With DFT-PBEsol, we obtain for GaInO4Zn(11-20) (#160) (6.6 Å film) an ionization energy of 6.38 eV.
Calculations on zinc-blende ClCu(110) (5.6 Å film) with DFT-PBEsol yield an ionization energy of 5.35 eV.
Calculations on LN-type O3TiZn(11-20) (7.7 Å film) with DFT-PBE yield an ionization energy of 7.01 eV.
Calculations on Mg2N4SiSn(100) (#82) (11.8 Å film) with DFT-PBEsol yield an ionization energy of 5.27 eV.